Calculated properties

Within HSE06+D3, CuCdAuSiTe4 [#7] is found to have a calculated minimum direct energy gap of 1.29 eV and an E_compound − E_competing phases of 29 meV atom⁻¹.

Within DFT-r2SCAN, a NiAlSi(011) slab [#46] (no spin) is found to have a surface energy of 1.27 J/m^2.

Within DFT-HSE06, PtSn3O8 [#65] is found to have an E_form of -1.38 eV per atom.

Within DFT-r2SCAN, HfTaCN [#123] is found to have an E_form of -1.24 eV per atom.

Within DD-RSH-CAM, Mg4Ti3O10 [P-1] is found to have a calculated smallest vertical gap relative to the band gap Eg, both from DD-RSH-CAM of 0.15 eV.

Within optB86b-vdW, TaSe3 [#62] is found to have an E_form of -0.64 eV per atom.

Within DFT-r2SCAN, Sc4NbV3Ir8Sb8 [C2] is found to have a volume of 19.7 A^3/atom.

Within r2SCANh, α-Bi2O3 [#14] is found to have a total magnetic moment per atom of 0.00 μB per atom.

Within DFT-r2SCAN, Mg2Pt3O8 [#12] is found to have a D_calc of 8.37 g/cc, an E_compound − E_competing phases of 35 meV atom⁻¹ and a cohesive energy of 4.66 eV per atom.

a Zr2Ir2GeTe(100) slab [#115] was studied in DFT-PBEsol, where its surface energy equals 1.83 J/m^2.

InGaTeSe [R3m] (temperature: 300, bands: hse06, carriers: electrons, doping: 19) was studied in AMSET without the carriers' screening of phonons (r2SCAN's bands fitted to HSE06's, with spin-orbit coupling), where its μn at 300 K from AMSET equals 251 cm² V⁻¹ s⁻¹, its AMSET-calculated n-type mobility at 300 K along the axis with the second-highest mobility equals 242 cm² V⁻¹ s⁻¹, its fraction of electron scattering due to polar phonons in the pure crystal at 300 K equals 91 %, its intrinsic electron–polar-phonon scattering rate at 300 K equals 24.6 per ps, its electron drift mobility μ computed using AMSET at a carrier density of 10¹⁹ cm⁻³ and 300 K equals 149 cm² V⁻¹ s⁻¹ and its AMSET n-type conductivity at 300 K for n = 10¹⁹ cm⁻³ equals 239 S/cm.

Within DFT-r2SCAN, GaZr6N4 [#63] is found to have an E_form of -1.56 eV per atom.

PdBr2 [#62] was studied in DFT-HSE06, where its calculated minimum direct energy gap equals 2.29 eV.

Within DFT-HSE06, BaGe2O5 [#55] is found to have a calculated minimum direct energy gap of 3.44 eV, a D_calc of 5.99 g/cc and an E_compound − E_competing phases of 207 meV atom⁻¹.

alpha-Hg2MoO4 [C2/c] was studied in r2SCAN+rVV10, where its static εr equals 16.9.

Within Boltzmann equation in PET-MAD, on a structure that the potential relaxed and DFT didn't, Ba3NiC6 [#176] (temperature: 300) is found to have a mean lattice thermal conductivity κL at 300 K (BTE, machine learning potential) of 2.02 W m⁻¹ K⁻¹, a MLIP-BTE lattice thermal conductivity κL in the best-conducting direction at 300 K of 3.01 W m⁻¹ K⁻¹, a smallest principal value of the MLIP-based BTE lattice thermal conductivity tensor at 300 K of 1.53 W m⁻¹ K⁻¹, a ratio of maximum to minimum directional lattice thermal conductivity at 300 K from the Boltzmann transport equation with a machine learning interatomic potential of 1.96, an isotopically pure mean κL at 300 K (MLIP, BTE) of 2.03 W m⁻¹ K⁻¹ and an average phonon linewidth as a percentage of frequency at 300 K from a BTE calculation with a machine learning potential (MLP) of 7.06 %.

Rb4Cu2HgO4 [#55] was studied in r2SCAN+U, where its volume equals 23.3 A^3/atom.

Within DFT-r2SCAN, a TaWSi4(110) slab [#123] is found to have a work function φ of 4.16 eV.

α-SrCN2 was studied in DFT-r2SCAN, where its total magnetic moment per atom equals 0.00 μB per atom.

a Cd2NiO4(31-1) slab [#12] (no spin) was studied in r2SCAN+U (remark: may be polar), where its surface energy equals 1.28 J/m^2.

CuZnAuSiTe4 [I-4] (temperature: 600, bands: hse06, carriers: holes, doping: 19) was studied in strained cells' stresses (r2SCAN), where its input longitudinal modulus for the AMSET calculation equals 89 GPa.

Within r2SCAN+rVV10, NaAlSi5 [Cmc21] is found to have a G of 45 GPa and a Young's modulus of elasticity of 112 GPa.

YRhB2O6 [#15] was studied in DFT-r2SCAN, where its max. principal κL (300 K, BTE, r2SCAN) equals 14.82 W m⁻¹ K⁻¹ and its ratio of lattice thermal conductivity to coefficient of linear thermal expansion at 300 K (r2SCAN) equals 2.09 MW/m.

PbLa10S16 [#81] was studied in DFT-r2SCAN, where its bulk modulus B equals 68 GPa.

ThNiSn [F-43m] was studied in DFT-r2SCAN, where its D_calc equals 9.63 g/cc, its E_compound − E_competing phases equals -107 meV atom⁻¹ and its cohesive energy equals 5.35 eV per atom.

Zr2TaNb6Pb [#129] was studied in DFT-r2SCAN, where its volume equals 19.9 A^3/atom.

Cs4TiO4 [#2] (temperature: 300) was studied in Boltzmann equation in r2SCAN, where its r2SCAN Boltzmann-equation mean phonon linewidth relative to frequency at 300 K equals 11.02 %.

Within DFT-r2SCAN, BaTa3O8 [#65] is found to have an E_form of -3.12 eV per atom.

Within DFT-PBEsol, the (010) surface of Cr5C4N [Amm2] (no spin) is found to have a surface energy of 3.85 J/m^2.

Within r2SCAN+rVV10, an ordered Ba1.5Sr1.5Ag2Te7(11-22) slab [#176] is found to have a surface energy of 0.49 J/m^2.

a KNa5(O2)3(001) slab [#38] was studied in DFT-r2SCAN, where its surface energy equals 0.55 J/m^2.

claudetite (As2O3) [P21/c] was studied in r2SCAN+rVV10, where its E_form equals -1.30 eV per atom. Experimentally, it has a formation enthalpy of -312.8 kcal/mol for As4O6 (monoclinic, 298 K).